Simulation summary

Ba₂LaYSe₄ (space group P2/m, monoclinic), neutral Y antisite on the Ba site (YBa) (site 1 of 2), 32-atom cell by DFT-r2SCAN -> mean radial shift ⟨Δr⟩ of the defect's first neighbours (negative if inward) -0.185 Å, largest host-atom relaxation distance 0.187 Å
Zr₆NO (space group P3̄1c, trigonal), neutral N vacancy (VN), 32-atom cell by DFT-r2SCAN -> mean radial shift ⟨Δr⟩ of the defect's first neighbours (negative if inward) 0.039 Å, largest host-atom relaxation distance 0.066 Å
La5Pd2Au (space group I4/mcm), neutral La vacancy (12-fold site), 32-atom cell by DFT-r2SCAN -> mean radial shift ⟨Δr⟩ of the defect's first neighbours (negative if inward) -0.106 Å, largest host-atom relaxation distance 0.749 Å
Ga2Al4N3P3 (space group Cm), neutral Al vacancy (site 2 of 4), 48-atom cell by DFT-r2SCAN (remark: doubtful: the result may have an error that comes from the set-up or the analysis) -> mean radial shift ⟨Δr⟩ of the defect's first neighbours (negative if inward) 0.517 Å
In₅Ga₂As₇ (space group P1, triclinic), neutral In antisite on the As site (InAs) (site 4 of 7), 28-atom cell by DFT-r2SCAN -> mean radial shift ⟨Δr⟩ of the defect's first neighbours (negative if inward) 0.123 Å, largest host-atom relaxation distance 0.190 Å
YHBrI (space group P6̄m2, hexagonal), neutral Y vacancy (VY) (site 1 of 2), 32-atom cell by rev-vdW-DF2 -> mean radial shift ⟨Δr⟩ of the defect's first neighbours (negative if inward) -0.657 Å, largest host-atom relaxation distance 2.944 Å
Sc3Ag4Ge2 (space group P31m), neutral Ag vacancy (9-fold site), 27-atom cell by DFT-r2SCAN -> mean radial shift ⟨Δr⟩ of the defect's first neighbours (negative if inward) -0.212 Å, largest host-atom relaxation distance 0.420 Å
K₃SiF₇ (space group P4/mbm, tetragonal), neutral F vacancy (VF) (3-fold site), 44-atom cell by DFT-r2SCAN -> mean radial shift ⟨Δr⟩ of the defect's first neighbours (negative if inward) -0.111 Å, largest host-atom relaxation distance 0.111 Å